Computed values

When a platinum-for-gallium substitution (PtGa) in zinc blende GaAs (charge +1, spin 1, about Cs symmetry, nucleus: As with 4 Ga at 2.45 to 2.46 Å, 6.2 Å from the atom with the most spin, mean of 2 alike, the lower in isotropic coupling's size of 2 such) is calculated with HSE06 hybrid DFT (remark: the ground state is unsure; sensitive to the k-mesh), the quadrupole coupling eQVzz/h of ⁷⁵As is 11.2 MHz, the field-gradient asymmetry η is 0.78, the net spin on the atom (in its Voronoi cell) is 0.036 electrons, the net s spin on the atom (in its PAW sphere) is 0.001 electrons and the net p spin on the atom (in its PAW sphere) is 0.021 electrons.